Computed values

| crystal | space group | system | functional | result |
|---|---|---|---|---|
| orthorhombic W₂AuPd₃ | Pmm2, #25 | +0.8% [001] uniaxial strain | r²SCAN | lowest optical phonon frequency at Γ (imaginary shown as negative) 70.65 cm^-1 |
| NaAg2ScCl6 | R-3 | -2% uniaxial strain along [1-100] | GGA-PBEsol | lowest optical phonon frequency at Γ (imaginary shown as negative) 36.96 cm^-1; average electronic part of the relative permittivity 3.916; directionally averaged long-wavelength refractive index 1.979 |
| monoclinic Li₃POSe₃ | Cm, #8 | - | HSE | lowest optical phonon frequency at Γ (imaginary shown as negative) 68.58 cm^-1 |
| cubic MgY₃O | Pm3̄m, #221 | lattice fixed to that of MgSc₃O | GGA-PBEsol | lowest optical phonon frequency at Γ (imaginary shown as negative) 133.8 cm^-1 |